Task: estimate the HSE06 result for CaRbPSe4 (#11).
Answer: theoretical band gap 2.51 eV

Task: estimate the r²SCAN result for Ca3Si (#62).
Answer: shear modulus 17.7 GPa, Young's modulus 43.4 GPa, Poisson ratio 0.23, density 1.94 g/cm³, hydrostatic bulk modulus 26.8 GPa and universal anisotropy index 0.83

Task: estimate the r²SCAN result for Ni4V3As4 (#6).
Answer: shear modulus 72.0 GPa, Young's modulus 184 GPa, Poisson ratio 0.28, density 7.42 g/cm³, hydrostatic bulk modulus 137 GPa and universal anisotropy index 0.13

Task: estimate the r²SCAN result for Rb2Sr2NpO6 (C2/m).
Answer: electron density of states mass 11 m_e, effective density of conduction states at 300 K 9.4e+20 per cm³, distance to the next conduction band of its spin 0.00 eV, distance to the conduction bottom of the other spin 0.09 eV, hole density of states mass 30 m_e and effective density of valence states at 300 K 4.2e+21 per cm³

Task: estimate the r²SCAN result for CoHfYAs2 (#186).
Answer: theoretical band gap 0.14 eV

Task: estimate the r²SCAN result for Al2PdRu (#123).
Answer: unscreened plasma energy of free electrons 4.97 eV, lowest plasmon 19.59 eV, sunlight absorbed by an opaque piece 47 %, daylight through a 10 nm film 29 %, width of hyperbolic range 0.00 eV and mean interband ε2 from 800 to 2500 nm 15

Q: What does r2SCAN+U give for VSrRbF6 (#74)?
A: The electron density of states mass is 33 m_e, the effective density of conduction states at 300 K is 4.8e+21 per cm³, the distance to the next conduction band of its spin is 1.22 eV, the hole density of states mass is 30 m_e, the effective density of valence states at 300 K is 4e+21 per cm³ and the distance to the next valence band of its spin is 0.01 eV.

Task: estimate the r2SCAN+rVV10 shifted to the HSE06 gap result for InLiCsBr3 (#11).
Answer: refractive index at 589 nm (at 13° from a) 1.84, refractive index at 589 nm (along b) 1.88 and refractive index at 589 nm (at 20° from c) 1.89